formula, space group, functional, result, experiment
TlSe-type InGaTe2, -, r²SCAN, density 5.90 g/cm3; formation energy with respect to competing phases 103 meV per atom; cohesive energy of the solid 2.80 eV per atom, -
La6OsO12, "R-3, #148", r²SCAN, density 6.63 g/cm3; formation energy with respect to competing phases 3 meV per atom; cohesive energy of the solid 6.67 eV per atom, -
Na4Sn3S8, "C2/c, #15", r2SCAN+rVV10, density 3.26 g/cm3; formation energy with respect to competing phases 42 meV per atom; cohesive energy of the solid 3.54 eV per atom, density = 3.23 g/cm³ (monoclinic)
SrCa3O4, "R-3m, #166", r²SCAN, density 3.87 g/cm3; formation energy with respect to competing phases 21 meV per atom; cohesive energy of the solid 5.56 eV per atom, -
RbBaCoH6, "F-43m, #216", r²SCAN, density 3.79 g/cm3; formation energy with respect to competing phases -33 meV per atom; cohesive energy of the solid 2.83 eV per atom, -
Pt2HfSi, "Pnma, #62", r²SCAN, density 15.53 g/cm3; formation energy with respect to competing phases 28 meV per atom; cohesive energy of the solid 6.69 eV per atom; DOS(EF) 0.28 per eV per atom, -
Ta2AuAl3, "P63/mmc, #194", r²SCAN, density 11.24 g/cm3; formation energy with respect to competing phases -39 meV per atom; cohesive energy of the solid 5.45 eV per atom; DOS(EF) 0.21 per eV per atom, -
Mn5O8, "C2/m, #12", r2SCAN+U+rVV10, density 4.94 g/cm3; formation energy with respect to competing phases 3 meV per atom, "density = 4.85 g/cm³ (monoclinic, 293 K)"
TcIr, P-6m2, r²SCAN, density 17.09 g/cm3; cohesive energy of the solid 6.92 eV per atom; DOS(EF) 0.707 per eV per atom, -
Ba6ZrO8, "Fm-3m, #225", r²SCAN, density 5.54 g/cm3; formation energy with respect to competing phases 57 meV per atom; cohesive energy of the solid 5.70 eV per atom, -
Mg2ZnP2, "P3m1, #156", r²SCAN, density 3.19 g/cm3; formation energy with respect to competing phases 15 meV per atom; cohesive energy of the solid 2.97 eV per atom, -
CaFeC, "P4/nmm, #129", r2SCAN+rVV10, density 3.74 g/cm3; formation energy with respect to competing phases 165 meV per atom; cohesive energy of the solid 4.95 eV per atom; DOS(EF) 0.37 per eV per atom, -
ZnMnS2, "P3m1, #156", r²SCAN, density 3.73 g/cm3; formation energy with respect to competing phases 17 meV per atom; cohesive energy of the solid 3.68 eV per atom, -
cubic perovskite CsSnCl3, -, r2SCAN+rVV10, density 3.53 g/cm3; formation energy with respect to competing phases 27 meV per atom; cohesive energy of the solid 3.33 eV per atom, "CsSnCl3 (monoclinic, P21/c): density = 3.45 g/cm³ (single crystal, directly measured density)"
AgAlTe2, "I-42d, #122", r2SCAN+rVV10, density 5.36 g/cm3; formation energy with respect to competing phases -32 meV per atom; cohesive energy of the solid 3.38 eV per atom, -
CaLaFeSnO6, "Pc, #7", r2SCAN+rVV10, density 6.07 g/cm3; formation energy with respect to competing phases 38 meV per atom; cohesive energy of the solid 5.87 eV per atom, -
Ag2CuAsSe4, "I-4, #82", GGA-PBEsol, density 5.89 g/cm3; formation energy with respect to competing phases 39 meV per atom; DOS(EF) 0.12 per eV per atom, -
Na3PdIn3O8, R-3m, r²SCAN, density 5.59 g/cm3; formation energy with respect to competing phases -2 meV per atom; cohesive energy of the solid 4.11 eV per atom, -
Ca5V3O12, "P212121, #19", r2SCAN+U, density 3.20 g/cm3; formation energy with respect to competing phases -9 meV per atom, -
CuAlTeSe, "I212121, #24", r2SCAN+rVV10, density 5.11 g/cm3; formation energy with respect to competing phases 26 meV per atom; cohesive energy of the solid 3.80 eV per atom, -
GdNi4B, "P6/mmm, #191", r²SCAN, density 9.09 g/cm3; formation energy with respect to competing phases -22 meV per atom; cohesive energy of the solid 5.24 eV per atom; DOS(EF) 0.36 per eV per atom, -
ScV2O4, "I41/amd, #141", r²SCAN, density 4.45 g/cm3; formation energy with respect to competing phases 34 meV per atom; cohesive energy of the solid 6.48 eV per atom; DOS(EF) 0.15 per eV per atom, -
Cs2Mg3Te4, "Ibam, #72", r2SCAN+rVV10, density 4.19 g/cm3; formation energy with respect to competing phases -55 meV per atom; cohesive energy of the solid 3.12 eV per atom, -
anti-K2NiF4-type Ca4As2O, -, r2SCAN+rVV10, density 3.46 g/cm3; cohesive energy of the solid 4.53 eV per atom, -